Calculated properties

When AlLa2O6Ru (space group Fm-3m, cubic) is calculated with RPBE, the net magnetic moment is 0.06 μB per atom.